First-principles data

TlSrPbTaO6 in R3 | DD-r2SCANH with spin-orbit coupling | DD-r²SCANH Eg(min. direct) − Eg(fundamental): 0.03 eV
Ti3SnB4 in P-6m2, no. 187 | r2SCAN meta-GGA | shear modulus μ: 160 GPa | Young's modulus (Y): 375 GPa